DFT results

[PET-OMat-S (machine-learned potential)] tetragonal InBi in P4/nmm, No. 129: formation energy = 0.02 eV atom⁻¹
[TM] trigonal MgLaNi2Bi2 in P-3m1, No. 164: formation energy = -0.41 eV atom⁻¹